Computed values

Formula  Functional  Remark  Result
cubic Cu₃TaS₄(110) on top of cubic GaAs(110)  r²SCAN+rVV10  -  work of separation 0.804 J/m²; shortest distance across 2.30 Å; interface dipole -0.320 eV
α-Al(111) on top of trigonal TiS₂(0001)  r²SCAN+rVV10  this method failed a lab check: work of separation  work of separation 0.925 J/m²